Ni5Zn4In (P4/mmm, no. 123), neutral nickel vacancy (site 3 of 3), 40-atom cell; r²SCAN; DOS near E_F (about ±0.4 eV): 0.464 states/eV per atom
Ni5Cu6 (C2/m), (100) surface, 12.2 Å film; r2SCAN+rVV10 (remark: doubtful: it includes the strain energy of another functional's geometry); γ_surf: 2.8 J m-2
(110)-oriented CsUAuTe3 surface (Cmcm, no. 63), 12.5 Å film; GGA-PBEsol; magnetic moment per atom: 0.3 Bohr magnetons per atom
La2ScGe2, (100) film, about 8 Å thick (on the ordered crystal's own axes), with Y for the outermost La; HSE; work function: 3.0 eV
Sc2In2GaN5 (Immm), (010) surface, 6.8 Å film; r²SCAN; EA: 3.3 eV
ZnS (Cm, no. 8), germanium-on-sulfur substitution (site 4 of 5), 1 in 20; LDA (remark: doubtful: it includes the strain energy of another functional's geometry); energy of substitution: 4.0 eV
ScZrTaO6 (P42nm), (100) surface, 9.6 Å film; LDA (remark: doubtful: it includes the strain energy of another functional's geometry); γ_surf: 1.4 J m-2
(11-20)-oriented SrLaZn2Si2 surface (P-3m1, no. 164), 10.5 Å film; WC; work function: 3.1 eV
Lu2ScAlO6 (C2/m, no. 12), zirconium-on-scandium substitution, 1 in 4; vdW-DF2 (remark: doubtful: it includes the strain energy of another functional's geometry); energy of substitution: 2.5 eV
Mg3AgZn8 (P3m1), neutral Mg vacancy (next to 4 Mg and 12 Zn), 36-atom cell; r²SCAN; DOS near E_F (about ±0.4 eV): 0.240 states/eV per atom
(100)-oriented Zr2PdH2 surface (I4/mmm, no. 139), 9.5 Å film; HSE (remark: doubtful: it includes the strain energy of another functional's geometry); γ_surf: 1.8 J m-2
Pt2Ni5Ga2 (C2/m, no. 12); HSE (remark: doubtful: it includes the strain energy of another functional's geometry); enthalpy of formation: -0.3 eV/atom